{"compound": "polar orthorhombic (Pca21) HfO2 with Mn on 9.38% of the cation sites and compensating vacancies on 4.69% of the O sites", "system": "stress-free, one quasi-random Hf29Mn3O61 cell, uniform polarization reversal with the polar and spacer layers swapping roles", "method": "r2SCAN+rVV10", "remark": "this method missed its lab check; the polar phase is strongly distorted; real films switch at far lower fields", "intrinsic coercive field from the path's steepest slope (forward) [MV/cm]": 9.1, "intrinsic coercive field from the path's steepest slope (backward) [MV/cm]": 3.2}